formula	symmetry	functional	result	measured
PdCl2	C2/m	r2SCAN+rVV10	density ρ 4.34 g/cm3; energy relative to the most stable decomposition products 39 meV/atom; cohesion energy 3.01 eV/atom	PdCl2 (orthorhombic, Pnnm): density 4 g/cm³ (291 K); PdCl2 (phase not stated): cohesive energy 2.83 eV per atom (heats of formation)
CsLiGa2Br6	R3, rhombohedral	r2SCAN+rVV10	density ρ 3.63 g/cm3; energy relative to the most stable decomposition products 75 meV/atom; cohesion energy 2.99 eV/atom	-
Ta7Re3Ni6B2	Amm2, orthorhombic	GGA-PBE	density ρ 14.88 g/cm3; energy relative to the most stable decomposition products 32 meV/atom; cohesion energy 7.20 eV/atom; electronic density of states at the Fermi level N(E_F) 0.42 per eV per atom	-
Mg2OsH6	Fm-3m, cubic	GGA-PBE	density ρ 5.46 g/cm3; energy relative to the most stable decomposition products -100 meV/atom; cohesion energy 3.10 eV/atom	-
NaSrCrH6	F-43m, cubic	r²SCAN	density ρ 2.66 g/cm3; energy relative to the most stable decomposition products -22 meV/atom; cohesion energy 2.65 eV/atom	-
SrCu2GeS4	Ama2, orthorhombic	GGA-PBE	density ρ 4.05 g/cm3; energy relative to the most stable decomposition products -1 meV/atom; cohesion energy 3.88 eV/atom	SrCu2GeS4 (trigonal): density 4.12 g/cm³ (from lattice parameters, X-ray)
DyCrO4 zircon	-	r2SCAN+U	density ρ 5.88 g/cm3; energy relative to the most stable decomposition products -14 meV/atom	-
AgGaP2Se6	P-31c, trigonal	r2SCAN+rVV10	density ρ 5.03 g/cm3; energy relative to the most stable decomposition products 6 meV/atom; cohesion energy 3.22 eV/atom	AgGaP2Se6 (β, trigonal): density 5.05 g/cm³ (calculated from lattice parameters, X-ray density)
CsNaLa2O4	P-1, triclinic	r2SCAN+rVV10	density ρ 5.42 g/cm3; energy relative to the most stable decomposition products 96 meV/atom; cohesion energy 5.52 eV/atom	-
CsCo2F7	I4/mcm, tetragonal	r2SCAN+U	density ρ 4.25 g/cm3; energy relative to the most stable decomposition products 17 meV/atom	-
YbF2	Fm-3m	GGA-PBE	density ρ 7.79 g/cm3; energy relative to the most stable decomposition products -462 meV/atom; cohesion energy 5.00 eV/atom; electronic density of states at the Fermi level N(E_F) 0.65 per eV per atom	density 7.985 g/cm³ (293 K)
Mn2C	Pnnm, orthorhombic	r²SCAN	density ρ 6.39 g/cm3; energy relative to the most stable decomposition products -14 meV/atom; cohesion energy 4.77 eV/atom; electronic density of states at the Fermi level N(E_F) 0.45 per eV per atom	-
CsCuO2	I41/amd, tetragonal	GGA-PBE	density ρ 4.10 g/cm3; energy relative to the most stable decomposition products 14 meV/atom; cohesion energy 3.61 eV/atom	-
Mg2Pt2Sn	P4/mbm, tetragonal	r²SCAN	density ρ 10.47 g/cm3; cohesion energy 4.27 eV/atom; electronic density of states at the Fermi level N(E_F) 0.344 per eV per atom	-
V2MoO6F4	Cmc21	r2SCAN+rVV10	density ρ 3.70 g/cm3; energy relative to the most stable decomposition products 48 meV/atom; cohesion energy 5.35 eV/atom	-
VF3	Imma, orthorhombic	r²SCAN	density ρ 3.09 g/cm3; cohesion energy 5.06 eV/atom	VF3 (R-3c): cohesive energy 5.09 eV per atom (heats of formation); VF3 (hexagonal, R-3c): density 3.363 g/cm³
TlGeBr3	Pna21, orthorhombic	r2SCAN+rVV10	density ρ 5.38 g/cm3; energy relative to the most stable decomposition products 9 meV/atom; cohesion energy 2.91 eV/atom	-
Li2YBiI6	P21/m	r2SCAN+D4	density ρ 4.70 g/cm3; energy relative to the most stable decomposition products 54 meV/atom	-
TlCuO3	R3c, rhombohedral	r²SCAN	density ρ 9.51 g/cm3; energy relative to the most stable decomposition products 71 meV/atom	-
SrPtIn2	Cmcm, orthorhombic	r²SCAN	density ρ 8.65 g/cm3; energy relative to the most stable decomposition products -33 meV/atom; cohesion energy 3.87 eV/atom; electronic density of states at the Fermi level N(E_F) 0.41 per eV per atom	-
V6AlGe	Pm-3	r²SCAN	density ρ 6.24 g/cm3; cohesion energy 4.72 eV/atom; electronic density of states at the Fermi level N(E_F) 1.09 per eV per atom	-
LiBeF3	P212121, orthorhombic	GGA-PBE	density ρ 1.99 g/cm3; energy relative to the most stable decomposition products 25 meV/atom; cohesion energy 4.90 eV/atom	-
Mg3O(CN2)2	P-3m1, trigonal	r²SCAN	density ρ 2.71 g/cm3; energy relative to the most stable decomposition products 29 meV/atom; cohesion energy 5.40 eV/atom	-
claudetite (As2O3)	P21/c, monoclinic	DFT-LDA	density ρ 4.38 g/cm3	density 4020 kg/m³ (monoclinic (claudetite II))